ScInAl2N4 (R3m) | DFT-PBEsol | Debye temperature (elastic): 765.9 K
Cd<sub>2</sub>HgSeTe<sub>2</sub> (I-4m2) | Stillinger-Weber (force field) | VRH shear modulus G: 20.48 GPa | Hill Young's modulus E<sub>H</sub>: 53.46 GPa | single-crystal elastic constant C11: 74.76 GPa | single-crystal elastic constant C12: 26.81 GPa | single-crystal elastic constant C13: 35.31 GPa | single-crystal elastic constant C33: 67.68 GPa